In4GaP5 in I-4 / PBEsol / transverse speed of sound in a polycrystal: 2.752 km/s / elastic Debye temperature: 315.6 K
RbNa₂Bi intermetallic in Pmmn / r2SCAN / transverse speed of sound in a polycrystal: 1.381 km/s / elastic Debye temperature: 135.2 K